| Compound | System | Method | Remark | log10 of the uptake rate ratio of Ru(0001) to HfO<sub>2</sub> at 150 °C | log10 of the uptake rate ratio of Ru(0001) to HfO<sub>2</sub> at 250 °C | log10 of the uptake rate ratio of Ru(0001) to HfO<sub>2</sub> at 350 °C |
|---|---|---|---|---|---|---|
| clean Ru(0001) vs. amorphous HfO<sub>2</sub> with 6.7 OH/nm² | initial uptake of tricarbonyl(trimethylenemethane)ruthenium after the inhibitor bis(dimethylamino)dimethylsilane (100 Pa; a layer with a one-molecule gap in each cell wherever it stays), 10 Pa precursor partial pressure | transition-state theory on optB88-vdW//r2SCAN+rVV10 (no better than guessing on published processes) | r2SCAN+rVV10 missed its lab check on sticking probabilities; first steps on ideal surfaces, not a film's selectivity; one patch of a glass that a learned potential made; this approach missed its lab check on selectivity; uptake on HfO2 is rough; uptake on Ru(0001) may be too high | 12.2 | 10.6 | 9.5 |